Simulation summary

1. monolayer α-In2Se3 (tetrahedral In down) in contact with Ti3C2Cl2: r²SCAN+rVV10 unrelaxed interfacial cleavage energy 0.233 J/m², interfacial separation d_int 3.42 Å, work function Φ of the contact 4.27 eV, vacuum-level shift ΔE_vac upon sheet adsorption 1.44 eV
2. monolayer WSi2N4 in contact with Bi(01-12): r²SCAN+rVV10 unrelaxed interfacial cleavage energy 0.294 J/m², interfacial separation d_int 3.70 Å, work function Φ of the contact 4.19 eV, vacuum-level shift ΔE_vac upon sheet adsorption -0.304 eV
3. monolayer phosphorene in contact with ZrN(100): r²SCAN+rVV10 unrelaxed interfacial cleavage energy 1.45 J/m², interfacial separation d_int 2.90 Å, work function Φ of the contact 2.21 eV, vacuum-level shift ΔE_vac upon sheet adsorption 2.01 eV
4. monolayer MoS2 in contact with RhTe2: r²SCAN+rVV10 unrelaxed interfacial cleavage energy 0.335 J/m², interfacial separation d_int 3.32 Å, work function Φ of the contact 5.16 eV, vacuum-level shift ΔE_vac upon sheet adsorption -0.142 eV
5. monolayer WSi2N4 on Al(110): r²SCAN+rVV10 unrelaxed interfacial cleavage energy 0.277 J/m², interfacial separation d_int 3.47 Å, work function Φ of the contact 4.05 eV, vacuum-level shift ΔE_vac upon sheet adsorption -0.355 eV
6. monolayer GaSe on Ti(0001): r²SCAN+rVV10 (remark: the sheet didn't stay whole) unrelaxed interfacial cleavage energy 5.01 J/m², interfacial separation d_int 1.90 Å, work function Φ of the contact 4.75 eV, vacuum-level shift ΔE_vac upon sheet adsorption 0.194 eV
7. monolayer GeS in contact with Ti(11-20): r²SCAN+rVV10 (remark: the sheet didn't stay whole) unrelaxed interfacial cleavage energy 8.69 J/m², interfacial separation d_int -0.00745 Å, work function Φ of the contact 3.35 eV, vacuum-level shift ΔE_vac upon sheet adsorption 1.32 eV
8. monolayer MoSi2N4 in contact with ZrSiSe: r²SCAN+rVV10 unrelaxed interfacial cleavage energy 0.305 J/m², interfacial separation d_int 3.34 Å, work function Φ of the contact 4.90 eV, vacuum-level shift ΔE_vac upon sheet adsorption -0.0790 eV